First-principles data

Compound, Space group, Functional, Density of states N(E) averaged over approximately E_F ± 0.2 eV [states/eV per atom], Mean magnitude of the group velocity on the Fermi surface [10⁵ m/s], Shear modulus (VRH average) [GPa], Young's modulus E in the Hill approximation [GPa], C11 [GPa], C12 [GPa]
RuCuAl2, P4/mmm, PBE, 0.310, 6.467, 82.56, 210.5, 244.9, 112.7